monoclinic HfO2 [P21/c], Ag on Hf's site, net spin 0 μB at charge +1 and 1 μB at charge 0 by DD-r2SCAN (remark: one charge is never the lowest (negative U); such values missed their lab check) -> vertical emission energy for radiative electron capture at charge state +1 3.21 eV
monoclinic Ga2O3, point defect C_i, net magnetization 0 μB (q = 0), 1 μB (q = -1), metastable geometry for q = 0 by HISS (remark: a lower electronic state was found; the host also self-traps holes; such values missed their lab check) -> vertical emission energy for recombination of a valence band hole with the defect in charge state -1 2.41 eV
β-Si3N4, point defect Pt_Si, μ_tot(q = -1) = 1 μB, μ_tot(q = -2) = 0 μB by HISS (remark: the spin is unsure; such values missed their lab check) -> vertical emission energy for radiative electron capture at charge state -1 2.07 eV, vertical optical ionization energy, electron to the conduction band, initial charge state -2 3.82 eV, vertical emission energy for recombination of a valence band hole with the defect in charge state -2 2.80 eV, vertical absorption energy for exciting a valence band electron to the defect at charge -1 4.56 eV
GaN, Vac_Ga-Sc_Ga pair, μ_tot(q = 0) = 3 μB, μ_tot(q = -1) = 2 μB by r2SCAN (remark: the spin is unsure; such energies were too low in their lab check) -> vertical emission energy for radiative electron capture at charge state 0 1.11 eV, vertical optical ionization energy, electron to the conduction band, initial charge state -1 1.91 eV, vertical emission energy for recombination of a valence band hole with the defect in charge state -1 0.46 eV, vertical absorption energy for exciting a valence band electron to the defect at charge 0 1.25 eV
AlN, point defect Zr_Al, μ_tot(q = +1) = 0 μB, μ_tot(q = 0) = 1 μB by DD-r2SCAN (remark: such values missed their lab check) -> vertical emission energy for radiative electron capture at charge state +1 0.73 eV, vertical optical ionization energy, electron to the conduction band, initial charge state 0 2.40 eV, vertical emission energy for recombination of a valence band hole with the defect in charge state 0 4.24 eV, vertical absorption energy for exciting a valence band electron to the defect at charge +1 5.92 eV
rutile (TiO2), point defect Ag_Ti, net magnetization 1 μB (q = 0), 0 μB (q = -1), metastable geometry for q = 0 by HSE06 (remark: the spin is unsure; depends on the cell's size; such energies were too low in their lab check) -> vertical emission energy for radiative electron capture at charge state 0 1.80 eV
Si, point defect Vac_Si, μ_tot(q = +2) = 0 μB, μ_tot(q = +1) = 1 μB by HSE06 (remark: may be wrong, to judge by measurements; such energies were too low in their lab check) -> vertical emission energy for radiative electron capture at charge state +2 0.94 eV, vertical absorption energy for exciting a valence band electron to the defect at charge +2 0.20 eV
InGaZnO4 [No. 10], point defect Hg_Ga, cation-ordered structure, total magnetic moment 1 μB for q = 0 and 0 μB for q = -1 by DD-r2SCAN (remark: such values missed their lab check) -> vertical emission energy for radiative electron capture at charge state 0 1.55 eV, vertical optical ionization energy, electron to the conduction band, initial charge state -1 3.24 eV, vertical emission energy for recombination of a valence band hole with the defect in charge state -1 0.84 eV, vertical absorption energy for exciting a valence band electron to the defect at charge 0 2.53 eV